Crystal  Space group  System  Method  Remark  Vacuum work function [eV]
V2IrTe6  C2/m  (110) surface, 7.7 Å film  HSEsol  -  5.3
Zr2VN2  C2/m  (110) surface, 16.4 Å film  BEEF-vdW  -  3.1
monoclinic PdNi₂Ge₂(010) surface  Pm, No. 6  film thickness 5.5 Å  DFT-HSE06  -  4.8
tetragonal CaLaS₂(110) surface  P4/mmm, No. 123  film thickness 8.6 Å  HISS+SOC  doubtful  1.8